Computed values

compound, space group, theory, bulk modulus B0 [GPa]
tetragonal ScNb₅Sn₂, No. 115, DFT-PBEsol, 146
Rb9In5As8, Ccce, r2SCAN+rVV10, 23
Cs2Rb2Ag2In5GaTe12, C2/c, DFT-r2SCAN, 21
AuSiP, P63mc, DFT-r2SCAN, 87